Calculated properties

When an atomically thin sheet of Li2TeO3 in C2/c, No. 15 (1 layer) is calculated with HSE06@PBE, the CBM depth below vacuum is 1.2 eV.